Calculated properties

- U2Rh2In [P4/mbm, No. 127]: r2SCAN ρλ along the worst axis 35.2 ×10⁻¹⁶ Ω m²
- Pb3TiO5 [P21]: r2SCAN mean atoms-in-molecules (AIM) charge on Pb 1.32 e, mean atoms-in-molecules (AIM) charge on Ti 2.21 e, mean atoms-in-molecules (AIM) charge on O -1.23 e
- ThCuAsO [P4/nmm]: r2SCAN bulk elastic modulus 134 GPa
- KLiUTe3 [Cmcm, No. 63]: r2SCAN+rVV10 average Bader volume per K atom 22.7 Å^3, average Bader volume per Li atom 3.7 Å^3, average Bader volume per U atom 22.9 Å^3, average Bader volume per Te atom 49.0 Å^3
- ScHf4Ti [C2, No. 5]: r2SCAN average interband dielectric loss factor ε″ over the 800–2500 nm band 37
- Li2ScPuSe4 [P2/m]: r2SCAN energy above the ground-state hull 19 meV per atom, cohesive energy (E_coh) 4.34 eV per atom, theoretical density 5.70 g/cm3, formation energy E_f calculated with spin–orbit coupling (SOC) -1.765 eV per atom
- MnPtCr2O8 [Cmmm, No. 65]: r2SCAN+U elastic stiffness constant C44 151 GPa, elastic stiffness constant C55 83.9 GPa, elastic stiffness constant C66 30.1 GPa
- BaNi9P5 [P6_3/mmc, No. 194]: r2SCAN plasma frequency ω_p 2.39 eV, Fermi velocity v_F (rms) 2.29 ×10⁵ m/s, bulk resistivity × electron mean free path 20.9 ×10⁻¹⁶ Ω m², ħω_p,min 1.66 eV, largest principal plasma frequency 2.68 eV, electrical resistivity times electron mean free path (ρ·λ) for transport along the best axis 17.4 ×10⁻¹⁶ Ω m²
- Ho3Ni6Ga2 [Im-3m]: r2SCAN formation energy from the elements -0.57 eV per atom
- CaLa3N4 [Pm-3m]: HSE06 calculated band gap in one spin channel 1.29 eV
- PrMoO4Br [P-1, No. 2]: r2SCAN shifted to the HSE06 gap refractive index at 589 nm in a direction 3° from the b axis 1.93, refractive index (589 nm, nearly ⊥ bc plane) 2.06, refractive index at 18° from [001] at a wavelength of 589 nm 2.11
- TlAgCu2Br4 [I222, No. 23]: r2SCAN shifted to the HSE06 gap with spin–orbit coupling E_onset (direct absorption, α = 1/μm) 3.50 eV, calculated optical absorption onset relative to E_g 0.54 eV, E_onset (direct absorption, α = 10/μm) 3.87 eV, linear absorption coefficient (direct transitions, 589 nm) 0.00 per μm, ideal PCE at 0.5 μm absorber thickness (direct transitions only) 1.9 %
- La6AuTe2 [P-62m, No. 189]: r2SCAN+rVV10 elastic stiffness constant C11 81.1 GPa, elastic stiffness constant C12 32.7 GPa, elastic stiffness constant C13 33.1 GPa, elastic stiffness constant C33 76.3 GPa, elastic stiffness constant C44 34.6 GPa
- Ba2BeUS5 [Cmc2_1, No. 36]: HSE06 calculated electronic band gap 2.02 eV
- MnPd2Au9 [P4/mmm, No. 123]: r2SCAN average Bader volume per Mn atom 11.0 Å^3, average Bader volume per Pd atom 15.4 Å^3, average Bader volume per Au atom 17.9 Å^3
- Rb6Au2OF [R-3m, No. 166]: r2SCAN+rVV10 number of electrons in occupied 2p states per F atom 5.7, centroid of the occupied F 2p PDOS (E_F = 0) -5.71 eV